## melt-quenched amorphous InGaZnO4 (quench rate 3 K/ps), O atom (bonded to 1 In, 2 Ga and 1 Zn; 3.07 Å from the defect) at an O vacancy holding one H (charge +1; as H on metal; the missing O was bonded to 3 In and 1 Zn; nearest metals In at 2.1 Å, In at 2.1 Å, In at 2.5 Å, Zn at 2.7 Å and Ga at 3.1 Å)
r2SCAN results
remark: such values missed their lab check; a learned potential made the glass
quadrupole coupling C_Q of ¹⁷O: -2.48 MHz
field-gradient asymmetry η: 0.83